| Crystal | Space group | Case | Functional | Remark | Result |
|---|---|---|---|---|---|
| gaseous Ir(NMe2) | - | name: (dimethylamido)iridium | PBE0-D3(BJ)//ωB97X-D3(BJ) | not checked against measurements | vertical ionization potential 7.30 eV; vertical EA 0.73 eV; adiabatic EA 0.84 eV; vertical detachment energy of the anion 1.02 eV |
| isolated slab with 8 metal-atom layers built from bulk ferroelectric Pca21 Hf₀.₅Zr₀.₅O₂ in the (110) orientation | - | P along c, Hf and Zr ordered on alternate planes, 3 NH substituted for as many O per 37 Å² on each face | PBEsol on r²SCAN+rVV10 geometries | not checked against measurements | surface energy σ (mean of both faces, relative to the crystal and free NH3 and H2O at 0 K) 2.9 J m-2; E − E_ref (ref.: bulk monoclinic P21/c with isolated NH₃ and H₂O at 0 K) 881.4 meV per cation; total energy of the corresponding bulk phase relative to the bulk m-phase (P21/c) 55.8 meV per cation; energy of reaction of the bare film with NH₃ to release H₂O, per O replaced by NH (exothermic if negative) 0.983 eV |
| La₃Sn₇ | Cmmm, #65 | r2SCAN-relaxed structure, a < c < b | LAK | - | Sharvin conductance per unit area through the (001) plane 0.322 ×10¹⁵ S/m²; Sharvin conductance per unit area through the (100) plane 0.360 ×10¹⁵ S/m²; Sharvin conductance per unit area through the (010) plane 0.256 ×10¹⁵ S/m²; Sharvin conductance per unit area through the (110) plane 0.359 ×10¹⁵ S/m²; Sharvin conductance per unit area through the (101) plane 0.328 ×10¹⁵ S/m²; Sharvin conductance per unit area through the (011) plane 0.323 ×10¹⁵ S/m² |
| tetragonal (P42/nmc) ZrO2 with Ge on 6.25% of the cation sites | - | clamped to the polar phase's (111) plane at -3% biaxial strain, in its own lowest orientation, one quasi-random Zr30Ge2O64 cell | LDA | not checked against measurements; the tetragonal cell is distorted, and is tetragonal only on average | smallest pseudocubic lattice constant 5.005 Å; intermediate pseudocubic lattice constant 5.015 Å; length of the longest pseudocubic cell edge 5.160 Å |
| amorphous In-Ga-Zn-O (In:Ga:Zn = 1:2:1) | - | Ga atom (with a share of the trapped electrons; neighbours O at 1.87, 1.87 and 1.91 Å; nearest metal In at 2.67 Å; 1.76 Å from the defect) at an O vacancy (charge 0; the missing O was bonded to 1 In, 2 Ga and 1 Zn; nearest metals In at 1.4 Å, Ga at 1.8 Å, Zn at 2.5 Å, Ga at 2.5 Å and Ga at 3.5 Å) | HSE06 on r²SCAN geometries | such values missed their lab check; a learned potential made the glass | C_Q(⁷¹Ga) 13.9 MHz; EFG asymmetry parameter η 0.67 |
| non-crystalline SiO₂ with 4.1 surface OH groups per square nanometer | - | reaction O-H* + MoCp2H2 → O-MoH(C5H5)2* + H2 (MoCp2H2 = bis(cyclopentadienyl)dihydridomolybdenum) at a full inhibitor layer of bis(dimethylamino)dimethylsilane (bound by SiMe2(NMe2)2 + H* → SiC4H12N* + C2H7N; 2.1 per nm²), 1.45 nm² surface unit cell, gas-phase pressure of 10 Pa | transition-state theory on ωB97M-V//r²SCAN+rVV10 | not checked against measurements; a spectator ligand has slipped on or left its metal; an unconfirmed saddle; one patch of a glass that a learned potential made; the slab has a lower form; with estimated vibrations | Arrhenius activation energy at 250 °C, relative to the adsorbed state 3.13 eV; log k (base 10, k in s⁻¹) for the surface reaction from the adsorbed state at 250 °C -17.4; log kb (base 10, backward reaction, s⁻¹) at 250 °C -9.9; log10 of the fraction of impinging molecules that react at 250 °C -26.8 |
| a single Ir adatom at a B step (with a triangular microfacet), with In in every second site of its edge, of Ir(111) | - | - | RPBE | the same calculation in r2SCAN+rVV10 missed its lab check on metal adatoms; the adatom is metastable, as it's lower once it enters or rearranges the surface; the added element's arrangement is assumed | E_ads(step foot) relative to the gas-phase atom (negative = exothermic) -5.568 eV |
| hexafluorobutadiene adsorbed on Ru(0001), with a full layer of H in fcc hollows | - | molecular adsorption, coverage 0.99 nm⁻² | r²SCAN+rVV10 | at best metastable, as a reacted form is lower in r2SCAN+rVV10 | E_def(surface) 0.00 eV; deformation energy of the adsorbate 0.06 eV; adsorbate-surface interaction energy relative to the deformed fragments -0.66 eV; nonlocal correlation contribution to the adsorption energy (dispersion) -0.48 eV |